Compound & Space group & System & Theory & Remark & Result \\
\hline
dissociation of adsorbed CH$_{2}$C(CH)CH$_{2}$ into CH$_{2}$C(C)CH$_{2}$* and H* on Al-terminated Ni$_{2}$Al$_{3}$(10-11) & - & - & RPBE//rev-vdW-DF2 & - & activation barrier relative to the adsorbed reactant 1.76 eV \\
h-BN & - & Si atom occupying a B lattice site, at the measured lattice, charge 0, spin 1/2, about C3v symmetry, nucleus: B with 3 N at 1.44 to 1.45 Å, 4.4 Å from the atom with the most spin, mean of 3 alike & DFT-HSE06 & in a test radical the isotropic part was over 25% off the all-electron value & smallest-magnitude principal value of the ¹¹B hyperfine tensor 0.08 MHz; ¹¹B principal hyperfine component A$_{2}$ (intermediate in magnitude) -0.23 MHz; largest-magnitude principal value of A(¹¹B) 0.59 MHz; core polarisation term of the ¹¹B isotropic HFCC -0.14 MHz \\
wurtzite GaN & P63mc & Cd on Ga's site next to interstitial Ga, charge 0 & DFT-r2SCAN & such values missed their lab check & initial-state N 1s core-level binding-energy shift relative to the perfect crystal, averaged over 2 atoms 1.7 Å from the defect center 0.29 eV; N 1s initial-state CLS (binding-energy scale, perfect-crystal reference) of one atom at a distance of 2.7 Å from the defect centre -0.42 eV; N 1s initial-state CLS (binding-energy scale, perfect-crystal reference) of one atom at a distance of 2.9 Å from the defect centre 0.20 eV; N 1s initial-state CLS (binding-energy scale, perfect-crystal reference) of one atom at a distance of 3.0 Å from the defect centre -0.39 eV; N 1s initial-state CLS (binding-energy scale, perfect-crystal reference) of one atom at a distance of 3.1 Å from the defect centre -0.48 eV; initial-state N 1s core-level binding-energy shift relative to the perfect crystal, averaged over 2 atoms 3.8 Å from the defect center -0.33 eV \\
(Si, C)-codoped rock-salt AlN with 4.17% of the cations replaced by Si and 4.17% of the anions by C & - & stress-free, one quasi-random Al46Si2C2N46 cell & DFT-PBEsol & the same calculation in HSE06 missed its lab check & calculated band gap (counting any defect levels) 3.60 eV \\